Computed values

- Ba$_{2}$F$_{12}$Ni$_{2}$V [P$\bar{1}$, No. 2]: PBE+U maximum spin magnetic moment on a single atom 1.830 Bohr magnetons
- MoSi$_{4}$Ti [Amm2, No. 38], +2.4% biaxial strain in the (100) plane, other dimensions held: SevenNet-l3i5 (machine-learned potential) energy relative to the unstrained structure 18.66 meV atom⁻¹, average in-plane stress (tensile positive) 8.323 GPa
- gamma-Br$_{3}$CsPb: DFT (PBE) cell length a 10.11 angstrom, b-axis length 4.655 angstrom, cell parameter along the c axis 17.18 angstrom, density 4.764 g/cm³, mean nearest-neighbor separation 3.152 angstrom; vs measured: a = 5.874 Å (perovskite, on the paper's own axes), density 4.86 g/cm³ (orthorhombic)
- MoSe$_{8}$W$_{3}$ [Cmcm, No. 63]: HSE06@PBE calculated band gap E$_{g}$ 1.3 eV
- AsCs$_{4}$F [R$\bar{3}$m, No. 166]: PBE+D3(BJ) (remark: doubtful: the gap is so narrow that the bands may be inverted) reciprocal of the direction-averaged inverse hole effective mass 1.512 m_e
- HfO$_{4}$Zr [Pc, No. 7], -0.5% biaxial strain in the (001) plane: DFT (PBE) calculated minimum vertical band gap 4.309 eV
- CuPt-ordered AsIn$_{2}$Sb [R3m, No. 160]: PET-MAD-S 1.6 (machine-learned potential) relative energy vs. the I$\bar{4}$2d polymorph 9.08 meV atom⁻¹
- B2 AuMg [Pm$\bar{3}$m, No. 221]: DFT (PBE) density of states within about 0.2 eV of the Fermi energy 0.281 states/eV per atom, Fermi-surface average of v$_{F}$ 13.45 10⁵ m/s